First-principles data

compound & symmetry & case & functional & remark & result \\
\hline
Bi substitutional at the W site of freestanding single-layer 2H-WSe2 & - & - & r2SCAN+rVV10 & such values missed their lab check & donor level (+/0) above E_v 0.02 eV; donor ionization energy (+/0) 1.68 eV; ε(+1/0) vs. vacuum -5.33 eV; acceptor ionization energy (0/−) 0.87 eV; acceptor level (0/−) below E_c 0.83 eV; ε(0/-1) vs. vacuum -4.47 eV \\
quartz (silicon dioxide) & #154 & Ge_Si, N↑ − N↓ equivalent to 0 μB at q = 0 and 1 μB at q = -1 & HISS & the same atoms are lower as another defect; this method missed its lab check & acceptor ionization energy (0/−) 8.18 eV; acceptor level (0/−) below E_c 0.79 eV \\
hafnium dioxide (HfO2) & #29 & Al_Hf–V_O, ground-state structure at each charge state q & DFT (r2SCAN) & not checked against measurements & acceptor ionization energy (0/−) 3.66 eV; pressure coefficient of ε(0/-1) − E_V 7 meV/GPa; d(E_C − E_T)/dp, 0/-1 level 4 meV/GPa \\
2H-MoS2 & P63/mmc & C on Mo's site & G0W0 from r2SCAN + r2SCAN+rVV10 relaxation energies & a charge may not be stable; not converged with the cell's size; not checked against measurements & double acceptor level (−/2−) above E_v 1.21 eV \\